Calculated properties

A Ta(Sn) center in wurtzstannite Cu2ZnSnS4 (site fraction 1/4) was studied in GAM, where its net spin magnetisation per cell equals 0.927 Bohr magnetons and its largest local magnetic moment (spin contribution) equals 0.621 Bohr magnetons. Within HSE06+D3(BJ), an As(Se) center (site 2 of 3) in hexagonal In4Se3S (space group P-6m2, No. 187) (site fraction 1/18) (remark: doubtful) is found to have a net spin magnetisation per cell of 1 Bohr magnetons.